Calculated properties

one Fe adatom at the A step of Rh(111), the step with a square microfacet by transition-state theory on r²SCAN+rVV10 with PBEsol's prefactor (remark: this method missed its lab check on barriers; the slab's magnetism may be an artefact) => jump rate per path over the step edge to the lower terrace at 25 °C 1200 s⁻¹, jump rate per path over the step edge to the lower terrace at 100 °C 92000 s⁻¹, jump rate per path over the step edge to the lower terrace at 250 °C 1.3e+07 s⁻¹, jump rate per path over the step edge to the lower terrace at 400 °C 2e+08 s⁻¹
single Al adatom at an A-type step on Al(111) with Bi in every other edge site by transition-state theory on RPBE with r²SCAN+rVV10's prefactor (remark: the same calculation in r2SCAN+rVV10 missed its lab check on barriers; the adatom is metastable, as it's lower once it enters or rearranges the surface; the added element's arrangement is assumed) => jump rate per path over the step edge to the lower terrace at 25 °C 79000 s⁻¹, jump rate per path over the step edge to the lower terrace at 100 °C 3.4e+06 s⁻¹, jump rate per path over the step edge to the lower terrace at 250 °C 2.5e+08 s⁻¹, jump rate per path over the step edge to the lower terrace at 400 °C 2.6e+09 s⁻¹
single Pd adatom at a triangular-microfacet step edge (B step) on the (111) face of Au by transition-state theory on RPBE with r²SCAN+rVV10's prefactor (remark: the same calculation in r2SCAN+rVV10 missed its lab check on barriers) => jump rate per path over the step edge to the lower terrace at 25 °C 5500 s⁻¹, jump rate per path over the step edge to the lower terrace at 100 °C 300000 s⁻¹, jump rate per path over the step edge to the lower terrace at 250 °C 2.8e+07 s⁻¹, jump rate per path over the step edge to the lower terrace at 400 °C 3.6e+08 s⁻¹
a single Al adatom at a B step (with a triangular microfacet) of Pt(111) by transition-state theory on PBEsol (remark: the same calculation in r2SCAN+rVV10 missed its lab check on barriers) => jump rate per path over the step edge to the lower terrace at 25 °C 970000 s⁻¹, jump rate per path over the step edge to the lower terrace at 100 °C 2.1e+07 s⁻¹, jump rate per path over the step edge to the lower terrace at 250 °C 7e+08 s⁻¹, jump rate per path over the step edge to the lower terrace at 400 °C 4.9e+09 s⁻¹
a single Ru adatom at a B step (with a triangular microfacet), with Ta in every third site of its edge, of Ru(0001) by transition-state theory on r²SCAN+rVV10 with PBEsol's prefactor (remark: this method missed its lab check on barriers; the program warned about an electronic state; the slab's magnetism may be an artefact; the added element's arrangement is assumed) => jump rate per path over the step edge to the lower terrace at 25 °C 0.00054 s⁻¹, jump rate per path over the step edge to the lower terrace at 100 °C 0.79 s⁻¹, jump rate per path over the step edge to the lower terrace at 250 °C 3200 s⁻¹, jump rate per path over the step edge to the lower terrace at 400 °C 320000 s⁻¹
one Cr adatom at the A step of Cu(111), the step with a square microfacet by transition-state theory on PBEsol with r²SCAN+rVV10's prefactor (remark: the same calculation in r2SCAN+rVV10 missed its lab check on barriers) => jump rate per path over the step edge to the lower terrace at 25 °C 27 s⁻¹, jump rate per path over the step edge to the lower terrace at 100 °C 4100 s⁻¹, jump rate per path over the step edge to the lower terrace at 250 °C 1.2e+06 s⁻¹, jump rate per path over the step edge to the lower terrace at 400 °C 2.9e+07 s⁻¹
single Pt adatom at a close-packed step on the W(110) surface by transition-state theory on RPBE with r²SCAN+rVV10's prefactor (remark: the same calculation in r2SCAN+rVV10 missed its lab check on barriers) => jump rate per path over the step edge to the lower terrace at 25 °C 2900 s⁻¹, jump rate per path over the step edge to the lower terrace at 100 °C 140000 s⁻¹, jump rate per path over the step edge to the lower terrace at 250 °C 1.2e+07 s⁻¹, jump rate per path over the step edge to the lower terrace at 400 °C 1.4e+08 s⁻¹
one Cr adatom at the A step of Ag(111), the step with a square microfacet by transition-state theory on r²SCAN+rVV10 (remark: this method missed its lab check on barriers) => jump rate per path over the step edge to the lower terrace at 25 °C 41000 s⁻¹, jump rate per path over the step edge to the lower terrace at 100 °C 1.4e+06 s⁻¹, jump rate per path over the step edge to the lower terrace at 250 °C 8.2e+07 s⁻¹, jump rate per path over the step edge to the lower terrace at 400 °C 7.7e+08 s⁻¹
a single In adatom at a close-packed step of fcc Co(100) by transition-state theory on r²SCAN+rVV10 with RPBE's prefactor (remark: this method missed its lab check on barriers; the program warned about an electronic state) => jump rate per path over the step edge to the lower terrace at 25 °C 1.6e+06 s⁻¹, jump rate per path over the step edge to the lower terrace at 100 °C 2.7e+07 s⁻¹, jump rate per path over the step edge to the lower terrace at 250 °C 6.8e+08 s⁻¹, jump rate per path over the step edge to the lower terrace at 400 °C 4.1e+09 s⁻¹
a single Zn adatom at an A step (with a square microfacet) of Zn(0001) by transition-state theory on RPBE with r²SCAN+rVV10's prefactor (remark: the same calculation in r2SCAN+rVV10 missed its lab check on barriers; the prefactor is assumed, and may be tenfold off; only a scale, as the barrier is under 3 kT) => jump rate per path over the step edge to the lower terrace at 25 °C 1.7e+11 s⁻¹, jump rate per path over the step edge to the lower terrace at 100 °C 2.3e+11 s⁻¹, jump rate per path over the step edge to the lower terrace at 250 °C 3.3e+11 s⁻¹, jump rate per path over the step edge to the lower terrace at 400 °C 4e+11 s⁻¹
single Ir adatom at a triangular-microfacet step edge (B step) on the (111) face of Pd by transition-state theory on RPBE with PBEsol's prefactor (remark: the same calculation in r2SCAN+rVV10 missed its lab check on barriers; the adatom is metastable, as it's lower once it enters or rearranges the surface; the slab's magnetism may be an artefact) => jump rate per path over the step edge to the lower terrace at 25 °C 250 s⁻¹, jump rate per path over the step edge to the lower terrace at 100 °C 24000 s⁻¹, jump rate per path over the step edge to the lower terrace at 250 °C 4.5e+06 s⁻¹, jump rate per path over the step edge to the lower terrace at 400 °C 8.1e+07 s⁻¹
one Cr adatom at the A step of Ir(111), the step with a square microfacet by transition-state theory on r²SCAN+rVV10 (remark: this method missed its lab check on barriers) => jump rate per path over the step edge to the lower terrace at 25 °C 2.5e+06 s⁻¹, jump rate per path over the step edge to the lower terrace at 100 °C 4.1e+07 s⁻¹, jump rate per path over the step edge to the lower terrace at 250 °C 9.9e+08 s⁻¹, jump rate per path over the step edge to the lower terrace at 400 °C 5.8e+09 s⁻¹